First-principles data

We ran dielectric-dependent r2SCAN hybrid on r2SCAN geometries on a vacant nitrogen site at a threading dislocation of mixed edge and screw character (Burgers vector a+c) in GaN (gallium nitride) [No. 186] (b = (1/3)⟨11-23⟩, u = [0001], gliding on (1-100), lowest-energy core of those found, linear defect density 1/(10.4 Å)) (remark: the same calculation in r2SCAN missed its lab check in Si; may not be converged with the cell's size) and found that its segregation energy to the dislocation for charge state +1, sign chosen so that positive means attraction is 2.89 eV.
When a Be dopant on an Al site (Be_Al) in wurtzite aluminum nitride [No. 186] (-1 charge state, 1 × 10²⁰ defects per cm³, excluding scattering by free carriers, isotropic average) is calculated with HSE06 (partly with r2SCAN force constants) + T-matrix and Boltzmann transport (remark: the same calculation in r2SCAN missed its lab check on dopants that give free carriers; the defect's scattering is probably a little low), the loss of lattice thermal conductivity (LTC) at room temperature is 24 % and the additional thermal resistivity at room temperature is 0.91 m K/kW.
When the reaction cyclo[CH2CH2CH2CHCH]* → cyclo[CH2CH2CHCHCH]* + H* on Si-terminated hexagonal MoSi2(10-11) is calculated with optB88-vdW//rev-vdW-DF2 (remark: the same calculation in rev-vdW-DF2 missed its lab check; a much lower path may exist), the intrinsic activation energy of the surface step, from the adsorbed reactant is 1.56 eV and the transition-state energy referenced to the vapor-phase reactant is 0.11 eV.
When LiTaO3 (lithium tantalate) [No. 161] (LiNbO3 prototype, [10-10] tensile loading, all other stresses zero) is calculated with DFT-r2SCAN, the elastic strain energy per atom under a tensile strain of 10% is 53.5 meV/atom.
When a free-standing (111) film of 5 cation layers cut from cubic P-43m ZrO2 (at -3% biaxial strain, bare, held to its symmetry) is calculated with PBEsol on r2SCAN+rVV10 geometries (remark: not checked against measurements), the energy of the corresponding bulk at the same strain with respect to unstrained monoclinic (P21/c) bulk is 137.9 meV per cation.
When the aqueous oxidation of the Si-Si bond of Si(SiH3)(CH3)(OH)-SiH3 (a cluster model of silicon with carbon) by H2O2 (stepwise oxidation mechanism, 3 additional explicit waters, etchant concentration 1 mol/L) is calculated with r2SCAN-D4/SMD//B3LYP-D4 (remark: this method missed its lab check), the Gibbs free energy of the reactant complex relative to the separated reactants at 25 °C is 18.4 kJ mol⁻¹, the free energy of TS1 with respect to the isolated reactants at 25 °C (Si–O formation with 2 H transfers) is 88.9 kJ mol⁻¹, the Gibbs free energy change for forming the intermediate adduct from the separated reactants at 25 °C is 79.3 kJ mol⁻¹, the Gibbs free energy of TS2 (Si–O bond formation, Si–Si and O–O bond cleavage, 2 H transfers) relative to the separated reactants at 25 °C is 73.2 kJ mol⁻¹ and the Gibbs free energy change from the separated reactants to the product complex at 25 °C is -506.8 kJ mol⁻¹.
When the gas-phase reaction ZnMe(NiPr2) → ZnHMe + iPrN=CMe2 is calculated with transition-state theory on PBE0-D3(BJ) (remark: not checked against measurements), the log10(k∞/s⁻¹) at 200 °C is -5.1, the log10(k∞/s⁻¹) at 300 °C is -1.9 and the log10(k∞/s⁻¹) at 400 °C is 0.4.
We ran r2SCAN with semicore states on an O atom (bonded to 1 In and 2 Ga at 1.86 to 2.14 Å) in a-In-Ga-O (cation ratio In:Ga = 3:1) (no defects, quench #3) (remark: such values missed their lab check; a learned potential made the glass) and found that its ¹⁷O quadrupolar coupling constant C_Q is 4.90 MHz.
When F occupying the oxygen site in amorphous 2:1:2 In-Ga-Zn oxide (O site with bonds to Ga (1.82, 1.85 Å) and Zn (1.98 Å) before defect formation, εF at the CBM, μ = ½E(F2) and ½E(O2)) is calculated with DFT-HSE06 (remark: a learned potential made the glass; not checked against measurements; one site in one model), the formation energy in charge state +1 is -0.84 eV.
We ran r2SCAN + T-matrix and Boltzmann transport on W on Al's site in zinc-blende AlAs [F-43m] (charge +1, 2 unpaired electrons, no free-carrier scattering, 1e20 defects/cm³) (remark: this method missed its lab check on dopants that give free carriers; the defect's scattering is probably a little low; leaves out scattering by the defect's spin or reorientation) and found that its average rate of phonon scattering by defects at 0.5 THz is 0.081 ns⁻¹, its average rate of phonon scattering by defects at 1 THz is 1.8 ns⁻¹, its average rate of phonon scattering by defects at 1.5 THz is 22 ns⁻¹, its average rate of phonon scattering by defects at 2 THz is 180 ns⁻¹, its average rate of phonon scattering by defects at 3 THz is 62 ns⁻¹ and its average rate of phonon scattering by defects at 4 THz is 55 ns⁻¹.
When gaseous GeCl(OEt) (name: chloro(ethoxo)germanium) is calculated with r2SCAN-D4//ωB97X-D3(BJ) (remark: not checked against measurements), the ionisation energy (vertical) is 9.86 eV, the adiabatic ionization energy (AIE) is 9.30 eV, the EA_vert is 0.55 eV, the adiabatic electron affinity Eea is 0.89 eV and the anion VDE is 1.31 eV.
When the reaction O-H* + Ru(tmm)(CO)3 → O-Ru(CO)3(tmm·H)* (Ru(tmm)(CO)3 = tricarbonyl(trimethylenemethane)ruthenium) at a full inhibitor layer of (3-aminopropyl)triethoxysilane (bound by APTES + H* → SiC7H18NO2* + C2H6O; 1.4 per nm²), less one molecule per cell, on OH-terminated amorphous SiO2 (4.1 OH nm⁻²) (supercell area 1.45 nm², p_gas = 10 Pa) is calculated with transition-state theory on r2SCAN+rVV10 (remark: not checked against measurements; from a constrained structure, not a true saddle; one patch of a glass that a learned potential made; the product can fall back, so it assumes a further step that takes 1 s; the slab has a lower form; with estimated vibrations), the log10 of net reaction events per site per second at 150 °C, disregarding competing reactions is -8.6, the log10 of net reaction events per site per second at 250 °C, disregarding competing reactions is -7.5 and the log10 of net reaction events per site per second at 350 °C, disregarding competing reactions is -8.1.